When CH3CH2I adsorbed on Mo(110) precovered with 3.6 PF3 per nm² (1.12 nm² cell) is calculated with RPBE//rev-vdW-DF2 (remark: the same calculation in rev-vdW-DF2 missed its lab check on clean surfaces), the adsorption energy (negative values indicate binding) is -0.62 eV and the change in adsorbate binding energy from the clean surface (positive = weakened, negative = strengthened) is -0.07 eV.
When a parallel bilayer of MgCl2 on GaS midway between AbbA BcA and AbbA CaB stacking (sites lettered from the bottom, anions in capitals, strained to a common lattice) is calculated with r²SCAN+rVV10 (remark: not checked against measurements), the E − E(AbbA BcA) is 10.83 meV per unit cell, the spacing of the atomic planes bounding the van der Waals gap is 3.280 Å and the potential step ΔV (upper minus lower vacuum) is 81.6 mV.
We ran DD-PBE0 on HSE06 geometries on a tin-on-silicon substitution adjacent to a gallium-on-silicon substitution in quartz (SiO2) in P3221, No. 154 (charge 0, spin 1/2, about C1 symmetry, nucleus: Si with 4 O at 1.60 to 1.62 Å, 4.68 Å from the atom with the most spin) and found that its site spin magnetisation (Voronoi-cell integration) is 0.000 electrons.
We ran r²SCAN with semicore states on an O atom (bonded to 1 Ga and 2 Zn at 1.85 to 2.00 Å) in amorphous Ga-Zn oxide (Ga:Zn = 1:2) (defect-free, quenched sample 7) (remark: such values missed their lab check; a learned potential made the glass) and found that its ¹⁷O QCC (C_Q) is 4.32 MHz.